Within HSE, Ga4Sb3As (I-42m) is found to have a calculated bandgap of 0.88 eV. In experiments on GaAs0.25Sb0.75 (alloy, F-43m), the band gap is 0.68 eV (polycrystal, 300 K, optical). Within r²SCAN, Rh4Pd2In2C (P4/mmm) is found to have a calculated bandgap of 0.00 eV. Ag2HgSiS4 (I-42m) was studied in GW (G₀W₀@r²SCAN), where its calculated bandgap equals 1.58 eV. Within HSE, Cs2ScTe3O12 (R-3m) is found to have a calculated bandgap of 0.00 eV.